Computed values

orthorhombic Au₄Si (100) [C222₁, orthorhombic], slab thickness = 11.7 Å; hybrid DFT (HSE06); WF 4.80 eV
tetragonal Nb₂Co₂In (100) [P4/mbm, tetragonal], slab thickness = 14.0 Å; DFT (LDA); WF 4.42 eV
monoclinic Au₃Ag₂CuIn₂ (010) [Cm, monoclinic], slab thickness = 7.5 Å; DFT (r2SCAN); WF 4.32 eV
tetragonal La₄Sc (110) [I4/mmm, tetragonal], slab thickness = 5.1 Å; DFT (PBEsol); WF 2.99 eV
tetragonal MgIn₂Ga (110) [I4̄m2, tetragonal], slab thickness = 6.6 Å; optB88-vdW (remark: doubtful); WF 3.92 eV
tetragonal CaCo₂Sn₂ (100) [I4/mmm, tetragonal], slab thickness = 4.2 Å; DFT (PBEsol); WF 4.03 eV
orthorhombic Ca₆Pt₅Au (001) [Immm, orthorhombic], slab thickness = 22.0 Å; DFT (r2SCAN); WF 2.90 eV
BaAuZn2Si [I4mm], (100) surface, 8.8 Å film; hybrid DFT (HSE06); WF 3.42 eV
tetragonal NiAu₄Zn₃ (110) [P4/mmm, tetragonal], slab thickness = 11.1 Å; SOGGA; WF 4.88 eV
hexagonal Y₃Rh₂PdIn₃ (101̄0) [P6̄2m, hexagonal], slab thickness = 12.9 Å; WC; WF 2.98 eV
Ta2Nb5, (0001) film, about 13 Å thick ({111} on the underlying cubic axes), with Ti for the outermost Ta; DFT (r2SCAN); WF 3.52 eV
tetragonal CeTiGe (100) [P4/nmm, tetragonal], slab thickness = 4.0 Å; hybrid DFT (HSE06); WF 2.89 eV
orthorhombic CrRu₂ (010) [Pnma, orthorhombic], slab thickness = 8.0 Å; DFT (PBEsol); WF 4.96 eV
cubic RhPtGe (110) [F4̄3m, cubic], slab thickness = 6.1 Å; MS-PBEl; WF 5.01 eV
tetragonal Sc₄IrBi₂ (101) [I4/mcm, tetragonal], slab thickness = 12.3 Å; hybrid DFT (HSE06); WF 3.61 eV
tetragonal IrIn₂O₆ (001) [P4₂/mnm, tetragonal], slab thickness = 19.7 Å; DFT (LDA) (remark: doubtful); WF 4.99 eV
VCr [Fd-3m], (111) surface, 16.6 Å film; optB86b-vdW; WF 4.24 eV
Sc2InN3 [P4/nmm], (100) surface, 4.8 Å film; hybrid DFT (HSE06) (remark: doubtful: the run may have ended in a false, metastable or unconverged electronic or spin state); WF 3.88 eV
orthorhombic SrNi₂Si (100) [Pmmn, orthorhombic], slab thickness = 4.0 Å; HSE12s; WF 3.17 eV
cubic ScAuZnIn (110) [F4̄3m, cubic], slab thickness = 11.7 Å; MVS; WF 4.33 eV
tetragonal TiNi₂Al₅ (100) [I4/mmm, tetragonal], slab thickness = 5.9 Å; DFT (r2SCAN); WF 4.55 eV
orthorhombic Ba₅ZnIn₂ (010) [Pbam, orthorhombic], slab thickness = 14.1 Å; r²SCAN+SOC; WF 2.03 eV
hexagonal Sc₂TiB₆ (101̄0) [P6/mmm, hexagonal], slab thickness = 18.5 Å; TM; WF 3.60 eV
tetragonal Zr₄PdAg (110) [P4/mmm, tetragonal], slab thickness = 9.3 Å; DFT (PBEsol); WF 3.77 eV